{"compound": "amorphous InGaZnO4 of low density (4.75 g/cm³)", "system": "O atom (bonded to 2 In and 1 Ga; to 1 In, 1 Ga and 1 Zn without the defect; 3.63 Å from the defect) at an O vacancy (charge +2; the missing O was bonded to 2 In and 1 Ga; nearest metals Ga at 2.0 Å, In at 2.4 Å, Zn at 2.8 Å, Ga at 2.8 Å and In at 2.8 Å)", "method": "LAK on r2SCAN geometries", "remark": "such values missed their lab check; a learned potential made the glass; includes a lasting rearrangement of the glass", "nuclear quadrupole coupling constant C_Q of ¹⁷O [MHz]": 4.44}